DFT results

tungsten (W) [Im-3m], Fe on W's site at the 1/2⟨111⟩ edge dislocation, Burgers vector 1/2⟨111⟩, line along ⟨112⟩, glide plane (110), one defect per 7.7 Å of line
functional: DFT-PBEsol
lowest-energy site to core center distance: 0.8 Å

gallium phosphide (GaP) [F-43m], Ga vacancy at the P core of the 30° Shockley partial, Burgers vector 1/6⟨112⟩, line along ⟨110⟩, glide plane (111), core structure: glide set, with its core atoms paired along the line, one defect per 15.4 Å of line
functional: DFT (r2SCAN)
remark: a neighbour fills the vacancy at the core or in the bulk
separation between the most favourable binding site and the centre of the dislocation core in charge state -1: 0.7 Å